Computed values

FrNa₂NbO₄ (I4̄2m) / DFT-r2SCAN / occupation n_4d per Nb atom 2.8 / Nb 4d-band center vs. VBM (occupied states) -2.39 eV / occupation n_2p per O atom 5.0 / O 2p-band center vs. VBM (occupied states) -1.29 eV
ScAg₂Ga₂ (R3̄m) / DFT-r2SCAN / occupation n_3d per Sc atom 2.0 / normalized first moment of the occupied Sc 3d projected density of states about EF -1.90 eV / occupation n_4d per Ag atom 9.7 / normalized first moment of the occupied Ag 4d projected density of states about EF -5.27 eV / occupation n_4s per Ga atom 1.3 / normalized first moment of the occupied Ga 4s projected density of states about EF -6.38 eV
BaSrHfZrO6 (P21) / DFT-r2SCAN / cell volume per atom 14.3 Å³/atom
LiNbO3-type FeScO3 (R3c) / r2SCAN+U / electric field gradient Vzz at O 4.39 ×10²¹ V/m² / EFG asymmetry parameter η at the O site 0.27 / size of the O NMR quadrupolar coupling CQ 2.72 MHz / O NQR frequency ν_NQR (highest line) 0.804 MHz
CdGe2O5 (P-1) / r2SCAN+SOC / r²SCAN energy gap with spin-orbit interaction 2.45 eV
Ba₂Ag₃Zn₄In (P4̄m2) / DFT-r2SCAN / nearest-neighbour Ag–Zn distance 2.68 angstrom / nearest-neighbour Zn–In distance 2.75 angstrom / nearest-neighbour Ba–Zn distance 3.55 angstrom
Nb3AuGa (P213) / DFT-r2SCAN / imaginary part of the interband dielectric function at 3 eV 19 / imaginary part of the interband dielectric function at 5 eV 9.2
K3MnCl6 (P21/c) / r2SCAN+U+rVV10 / local magnetic moment on Mn 3.78 Bohr magnetons
Na₂S₂O₆ (sodium dithionate) (P3̄1m) / DFT-r2SCAN / electron effective mass mn* (density of states) 0.77 m_e / 300 K effective density of conduction-band states NC 1.7e+19 cm⁻³ / energy difference between the first and second conduction bands 1.79 eV / mh* 1.7 m_e / mh* (DOS) 14 m_e / NV (300 K) 1.4e+21 cm⁻³
ScRuRhGa (Pmmm) / DFT-r2SCAN / size of the Ru NMR quadrupolar coupling CQ 36.3 MHz / Ru NQR frequency ν_NQR (highest line) 10.0 MHz / electric field gradient Vzz at Rh -8.00 ×10²¹ V/m² / EFG asymmetry parameter η at the Rh site 0.15 / electric field gradient Vzz at Ga -4.20 ×10²¹ V/m² / EFG asymmetry parameter η at the Ga site 0.67
CuAl₃ (Pnma) / DFT-r2SCAN / mean net atomic charge of Cu from Bader analysis -3.07 e / mean net atomic charge of Al from Bader analysis 1.02 e
Sc₂MgSnC (P4/mmm) / DFT-r2SCAN (remark: metallic, and in good metals electrons carry most of the heat) / B/G 1.17 / longitudinal wave speed cL 6.83 km s⁻¹ / transverse elastic wave velocity vt 4.31 km s⁻¹ / Debye sound velocity vD 4.75 km s⁻¹ / Debye temperature 538 K / κ_min 1.2 W m⁻¹ K⁻¹
Cu₂FeGeSe₄ (I4̄2m) / GW (G₀W₀@r2SCAN) / calculated lowest direct bandgap 0.78 eV / QP renormalization factor Z_VBM 0.60 / Z_CBM 0.70
SrSnGeBr₆ (P4₂nm) / r2SCAN+rVV10 / nearest-neighbour Ge–Br distance 2.77 angstrom / nearest-neighbour Sn–Br distance 2.96 angstrom / nearest-neighbour Sr–Br distance 3.00 angstrom
Sc₃WRu₄ (R3̄m) / DFT-r2SCAN / DOS at the Fermi level 0.28 per eV per atom
Ag₂CuZnF₆ (P2₁/c) / DFT-r2SCAN / effective mass of electrons along the crystallographic b axis 19 m_e / electron effective mass along a 19 m_e